Simulation summary

According to PBEsol ΔSCF on r2SCAN+rVV10 geometries, a C atom (in a molecule with no bond to the surface; bonded to 3 H and N; one of 4 alike) of intact adsorbed Mo(NtBu)2(NMe2)2 on α-cristobalite SiO2(101) with 4.9 single silanols per nm² (coverage 0.61 per nm²) (remark: its lab check passed, but had no case like this) has a C 1s binding energy (referenced to the vacuum level of the adsorbate-free surface, calibrated to one measured line) of 291.17 eV. According to r²SCAN, a Ga atom (bonded to 4 O; to 5 O without the defect; 3.22 Å from the defect) at an O vacancy holding two H (charge +2; as one H on metal and a hydroxyl; the missing O was bonded to 1 Ga and 3 Zn; nearest metals Ga at 1.6 Å, Zn at 2.1 Å, Zn at 2.1 Å, Zn at 2.6 Å and In at 3.4 Å) in amorphous In-Ga-Zn oxide (In:Ga:Zn = 1:3:6) (remark: not checked against measurements; a learned potential made the glass; without the cell's charged background, about 0.2 eV higher per unit of positive charge; with the core hole its sign may differ) has a ΔEB(Ga 1s, initial state) with respect to the pristine-film Ga average of 0.28 eV and an initial-state contribution to the Ga 1s binding energy shift, referenced to the same atom with no defect present of 0.62 eV. According to PBEsol with a finer k-mesh on r2SCAN+rVV10 geometries, a zero-bias MIM junction of FE ZrO2(001) (Pca2_1) with Mo(110) on both sides (8 cation planes thick, bcc Mo strained to fit the film, abrupt single-domain model, polarization counted from cubic fluorite, with 1 O added for each outermost cation at its top interface, at the top electrode) (remark: the same calculation in r2SCAN+rVV10 missed its lab check; includes any change in the interface's bonding) has a change in electron barrier height on polarisation reversal (pointing away from the electrode minus towards it) of 0.19 eV. At the DD-PBE0 on HSE06 geometries level, interstitial vanadium (V, which isn't a vacancy) in zinc-blende SiGe (space group F-43m) (an ordered alloy, charge +2, spin 3/2, about Td symmetry, nucleus: Ge with 4 Si at 2.39 to 2.40 Å, 4.91 Å from the atom with the most spin, mean of 4 alike) shows a spin-up minus spin-down electron count in the atom's Voronoi cell of 0.019 electrons. According to HSE, silver substituting for magnesium in MgZn3Se4 (space group P-43m, #215) (alloy with ordered site occupancies) (remark: less sure for a partly filled d or f shell; the host's gap may be too narrow) has an ε(+/0) − Ev of 0.20 eV, an Ec − ε(+/0) of 2.44 eV, an ε(0/−) − Ev of 0.61 eV and an Ec − ε(0/−) of 2.03 eV. At the RPBE//r2SCAN+rVV10 level, the reaction H(g) → H(surface) on NbN(100) slab, initially bare, with H surface coverage of 20.6 atoms per square nanometre (0.78 nm^2 surface supercell) (remark: not checked against measurements; a rebuilt layer, which a real surface needn't reach) shows an average reaction energy from zero to this coverage of -2.33 eV. At the r2SCAN+rVV10 level, the reaction 1/2 H2(g) → H(surface) on initially bare Rh(100), after adsorbing 20.9 H per nm² (1.15 nm² cell) (remark: this method missed its lab check; its electronic state is in doubt; r2SCAN+rVV10's magnetism here may be an artefact) shows an average reaction energy from zero to this coverage of -0.55 eV and an average ΔE of reaction over the coverage range from 13.9 per nm² to the present coverage of -0.42 eV. At the LAK on r2SCAN geometries level, a Zn atom (neighbours O at 1.91, 1.95 and 1.99 Å; H at 1.71 Å; nearest metal Zn at 2.82 Å; 1.71 Å from the defect) at an O vacancy holding two H (charge 0; as two H on metals; the missing O was bonded to 4 Zn; nearest metals Zn at 1.7 Å, Zn at 2.0 Å, Zn at 2.1 Å, Zn at 2.6 Å and In at 3.1 Å) in amorphous ternary oxide containing indium and zinc in a mole ratio of 1 to 5 (remark: such values missed their lab check; a learned potential made the glass) shows a ⁶⁷Zn quadrupolar coupling constant C_Q of 20.0 MHz and an EFG asymmetry parameter η of 0.59. According to r2SCAN on HSE06 geometries, the complex formed by aluminum substituting for hafnium and tantalum substituting for hafnium in polar orthorhombic hafnium oxide (space group Pca2_1, #29) (charge -1, spin 1/2, about C1 symmetry, nucleus: Al with 6 O at 1.89 to 2.10 Å, part of the defect, 3.73 Å from the atom with the most spin) (remark: the electron may be partly the host's own; the isotropic part lacks core polarization) has a ²⁷Al isotropic hyperfine coupling constant of 0.36 MHz and a ²⁷Al anisotropic hyperfine constant b (A∥ = a + 2b) of 0.37 MHz. At the LDA level, substitutional Mn (Si site) at the (011) twin boundary of NiSi in the MnP structure (solute coverage of 3.01 nm⁻²) (remark: the solute's site lies off the boundary plane; the solute changed the boundary's structure) shows a local magnetic moment on the Mn solute of 3.50 Bohr magnetons. At the optB88-vdW//rev-vdW-DF2 level, the reaction Ru(Me-amd)2(CO)2* → Ru(Me-amd)(CO)2* + Me-amd* on Ru(10-15) precovered with 23.6 B per nm² (1.69 nm² cell, Me-amd: N,N'-dimethylacetamidinate) (remark: the same calculation in rev-vdW-DF2 missed its lab check on clean surfaces' barriers; the search may have missed a lower arrangement of the layer; the barrier may be too low, as DFT didn't follow the whole path; it binds differently on the clean surface; the clean surface's cell may differ in width) shows a ΔΔE_TS (covered − clean, each vs. gas phase) of 3.15 eV. According to r²SCAN, an O atom (bonded to 4 In; 3.30 Å from the defect) at an O vacancy with one H 3.8 Å away (charge -1; as H on metal; the missing O was bonded to 3 In; the metals nearest to the vacant site are In at 1.8 Å, In at 1.9 Å, In at 2.2 Å, In at 3.5 Å and In at 3.5 Å) in amorphous In2O3 (remark: not checked against measurements; a learned potential made the glass; it may ionize in a larger cell; metals trap two of the electrons, and in HSE06 such forms are almost never as stable as charge +1; without the cell's charged background, about 0.2 eV higher per unit of positive charge; with the core hole its sign may differ) has a ΔEB(O 1s, initial state) with respect to the pristine-film O average of 0.30 eV and an initial-state contribution to the O 1s binding energy shift, referenced to the same atom with no defect present of -0.15 eV. At the HSE level, the complex formed by lithium substituting for gallium and manganese substituting for gallium in wurtzite gallium nitride (charge +1, spin 1/2, about Cs symmetry, nucleus: Ga with 4 N at 1.92 to 2.00 Å, 3.17 Å from the atom with the most spin, mean of 2 alike) (remark: the ground state is unsure; may not be the lowest state of this charge; may be spin-contaminated; the isotropic part lacks core polarization) shows a smallest-magnitude principal value of the ⁶⁹Ga hyperfine tensor of 60.6 MHz, an intermediate-magnitude principal value of the ⁶⁹Ga hyperfine tensor of 61.9 MHz and a gallium-69 hyperfine parameter along the principal axis of strongest coupling of 74.2 MHz. At the HSE level, an added Cl atom (bonded to 1 Zr at 2.40 Å and 2 Hf at 2.52 to 2.83 Å; 0.6 Å into the orthorhombic Hf0.5Zr0.5O2 from the interface) at an O vacancy with added Cl (charge +1; 0.6 Å into the orthorhombic Hf0.5Zr0.5O2 from the interface) in a stack of (100)-oriented orthorhombic Hf0.5Zr0.5O2 on amorphous SiO2 (remark: one small model of the interface; the alloy is an ordered stand-in) shows an IAO partial charge on Cl in the ground state of -0.15 e. According to RPBE//rev-vdW-DF2, bond cleavage in adsorbed MoOCl yielding MoO* + Cl* on the Mo/Si termination of tetragonal MoSi2(110) has an energy barrier for the surface reaction from the adsorbed initial state of 1.75 eV. At the r²SCAN level, an O atom (bonded to 4 In; 2.80 Å from the defect) at an O vacancy holding two H (charge 0; as two H on metals; the missing O was bonded to 4 In; nearest metals In at 2.2 Å, In at 2.2 Å, In at 2.2 Å, In at 2.4 Å and In at 3.7 Å) in amorphous ternary oxide containing indium and gallium in a mole ratio of 3 to 1 (remark: not checked against measurements; a learned potential made the glass; with the core hole its sign may differ) shows a ΔEB(O 1s, initial state) with respect to the pristine-film O average of 0.42 eV and an initial-state contribution to the O 1s binding energy shift, referenced to the same atom with no defect present of 0.13 eV.